Simulation summary

GGA-PBEsol gives In4Al3Sb7 (R3m) an average volume per atom of 32.3 Å³/atom.